First-principles data

With PET-MAD-S 1.6 (machine-learned potential), we obtain for the rhombohedral ordered Mg0.25Zn0.75Se0.75Te0.25 (11-20) surface [R3m, #160] (film 10.3 angstroms in thickness) a surface energy of 0.4 J/m².